{"compound": "Si dangling bond (backed by two C and one N) with P substituted for the Si, near the interface of nitrided SiO₂ on 4H-SiC(11-20)", "system": "0.7 Å into the 4H-SiC from interface 2", "method": "HSE", "remark": "one site in one model", "total spin magnetic moment (q = +1) [μ_B]": 1, "P–N bond length, the shortest bond of the P atom, in charge state +1 [Å]": 1.684, "IAO charge of the P atom, charge state +1 [e]": 1.10, "Hirshfeld spin on the main spin-bearing atom, P, q = +1 [μ_B]": 0.52}